Simulation summary

oxygen vacancy near the a-Al2O3/a-SiO2 interface, 3-coordinated site (all Al) in amorphous Al2O3, 2.1 Å away from interface 1 by TASK (remark: one site in one model; shallow levels aren't counted; a lower structure may be missing) → preferred charge state for a Fermi level at the valence band top of amorphous Al2O3 2 e, charge state of lowest formation energy at the conduction band minimum of amorphous Al2O3 0.00 e